According to PET-OMat-S (machine-learned potential), hexagonal Co3In3Ni2 [P-62m, hexagonal] has a min. optical phonon freq. at Γ (imag. as negative) of 62.45 cm^-1.
According to GGA-PBEsol, trigonal ordered Ba0.5Sr0.5TeO4 [P-3m1, trigonal] has a min. optical phonon freq. at Γ (imag. as negative) of -64.47 cm^-1.
At the GGA-PBEsol level, alpha-lithium antimonide shows a min. optical phonon freq. at Γ (imag. as negative) of 54.10 cm^-1, an average electronic part of the relative permittivity of 8.318 and a direction-averaged n(0) of 2.884.
At the HSE12s level, a sheet of MgCl2 shows a min. optical phonon freq. at Γ (imag. as negative) of 157.4 cm^-1.